DFT (r2SCAN) predicts that Zn3Cd3MgTe7 (R3m) has an average electron effective mass of 0.12 m_e.
SG4 predicts that Cs2Na3LiP2 (Pm) has an average electron effective mass of 0.15 m_e.
rev-vdW-DF2 predicts that InYSe3 (R3m) has an average electron effective mass of 0.18 m_e.
hybrid DFT (HSE06) gives Zr2N2O (I4/mmm) (remark: doubtful) an average electron effective mass of 0.36 m_e.
HISS gives Sr3SbBr3 (Pm-3m) an average electron effective mass of 0.40 m_e.
r2SCAN+D4 gives In2CdZn3P2N8 (P1) an average electron effective mass of 0.24 m_e.
HISS+SOC predicts that Zn3Hg2S3Se2 (R3m) has an average electron effective mass of 0.13 m_e.
mTASK predicts that Al3PAs2 (I-4m2) (remark: doubtful) has an average electron effective mass of 0.32 m_e.